Calculated properties

We ran PBEsol ΔSCF on r2SCAN+rVV10 geometries on a C atom (bonded to 2 H, C and Zn, and to Hf of the surface) of intact adsorbed ZnEt2 on amorphous HfO2 with 6.7 F per nm² (coverage 0.84 per nm²) (remark: not checked against measurements; one small patch, and a learned potential made the glass; the surface is metastable, as it has a lower form; a bond of the surface opens) and found that its ΔE_B(C 1s) vs. C bonded to 2 H, C and Zn in the free ZnEt2 molecule is 0.01 eV. We ran PBEsol ΔSCF on r2SCAN+rVV10 geometries on a C atom (in C3H6O2; bonded to 2 H and 2 C) of reacted EtCOOH (turned into C4H9O2 (with CH3 from the slab, on Si)) on amorphous SiO2 terminated with 2.1 OSiMe3 and 2.1 OH per nm² (coverage 0.69 × 10¹⁴ cm⁻²) (remark: not checked against measurements; one small patch, and a learned potential made the glass; the surface is metastable, as it has a lower form; other products may be lower) and found that its core-level C 1s binding-energy shift (relative to C bonded to 2 H and 2 C in gaseous EtCOOH) is -1.87 eV.